Simulation summary

Formula, System, Theory, Remark, Bader charge on the reacting V atom in the transition state [e], Bader charge on the reacting N atom in the transition state [e], Bader charge on the reacting C atom in the transition state [e], Bader charge on the reacting H atom in the transition state [e]
hydroxylated α-cristobalite SiO2(101) with 4.9 single silanols per nm², "reaction O-V(NMe2)3* → O-VH(NMe2)2* + MeN=CH2 (β-hydride elimination; following O-H* + V(NMe2)4 → O-V(NMe2)3* + HNMe2; the grafted V is bonded to one O of the surface), A = 1.63 nm² per surface cell", r2SCAN+rVV10, the reference surface isn't in its lowest form, 1.90, -1.30, 0.75, -0.40